Compound  Symmetry  Method  Mean electron mass [electron masses]
C29H20CoN2O3P  C2, No. 5  r2SCAN+rVV10  17.00
CuBiP2Se6  R-3, No. 148  r2SCAN+rVV10  0.23
tricobalt tetrasulfide (Co3S4)  Fd-3m, No. 227  r²SCAN  1.30
Rb2IF  P4/nmm, No. 129  r2SCAN+rVV10  0.40
Sr2N2Cl  C2/c  r²SCAN  0.84
PtPd3K2Se6  R-3m, No. 166  r2SCAN+rVV10  0.61
CoOHCl  P6_3mc, No. 186  r2SCAN+U+rVV10  30.00
WTl2Cl6  I4/mmm, No. 139  r2SCAN+U+rVV10  1.60
SnCaI4  C2/m, No. 12  r2SCAN+rVV10  0.46
MgAg2Cl6  P2_1/c, No. 14  r2SCAN+rVV10  2.80
GdLa5N6  P1, No. 1  r²SCAN  0.90
zinc triflate (ZnC2S2O6F6)  R-3, No. 148  r2SCAN+rVV10  1.60